Simulation summary

With GGA-PBEsol, we obtain for the band of the O-H stretch of OH bonded to Si (one mode per cell) at the reacting site after the step O-H* + SiH3(NiPr2) → O-SiH3* + HNiPr2 on a-SiO2 (4.1 OH/nm²) (1.5 nm² cell) (remark: one small patch, and a learned potential made the glass; the product may have lower forms) a mean bond length ⟨r⟩ of the stretching bonds of 0.979 Å.
With rev-vdW-DF2, we obtain for the band of the Hf-F stretch of F bonded to two Hf (mixed with the antisymmetric Hf-F stretch of F bonded to three Hf; skeletal bend at Hf bonded to five F and three O; 6 modes per cell) on fluorinated monoclinic HfO2(-111), with 18.3 F per nm² (1.3 nm² cell) a mean bond length ⟨r⟩ of the stretching bonds of 2.020 Å.
With GGA-PBEsol, we obtain for the band of the Mo-O stretch of O bonded to Mo (mixed with the twist of NH2 bonded to Al and Mo; bend of NH bonded to three Al; the lower in wavenumber of 2 such; one mode per cell) at the reacting site after the step N-H* + MoO2Cl2 → N-MoO2Cl* + HCl on AlN(10-10) passivated with one NH2 group on every outermost Al and one H atom on every outermost N (0.9 nm² cell) (remark: the product may have lower forms) a mean bond length ⟨r⟩ of the stretching bonds of 1.738 Å.
Calculations on the band of the Si-H stretch of SiH3 bonded to C (the lower in wavenumber of 2 such; 2 modes per cell) at the reacting site after the step SiH4(g) → SiH3* + H* (at the two atoms of one dimer (bare Si and bare C)) on clean Si(001)-(2×1) surface (2.4 nm² cell) with rev-vdW-DF2 (remark: the product may have lower forms) yield a mean bond length ⟨r⟩ of the stretching bonds of 1.499 Å.